DFT results

The reaction P-O + HCl → P-Cl + H-O of one molecule with one P-O bond in amorphous Si₂₈B₆P₄O₇₅ (BPSG, 3 B : 2 P : 14 Si) (in the product formed at one bond taken as typical, 1.57 Å long, attacked P 4-fold coordinated by O, leaving O attached to 1 P and 1 Si at 123° from the bond) was studied in r2SCAN+rVV10 (remark: the glass is a bond-switching model), where its Bader charge of the attacked P equals 3.58 e, its Bader charge of the leaving O equals -1.47 e, its Bader charge of the molecule's Cl equals -0.60 e and its Bader charge of the transferred H equals 0.67 e.